| Formula | Space group | Method | Atomic volume [Å3/atom] |
|---|---|---|---|
| InPd₂Li | Fm-3m | optB88-vdW | 16.2 |
| PbIn₂Cl₆ | R3 | DFT (r2SCAN) | 29.1 |
| Pd₅Rh | P4/mmm | PET-OMat-S (machine-learned potential) | 15.1 |
| CoRuZrSi₂ | I-4m2 | DFT-LDA | 14.0 |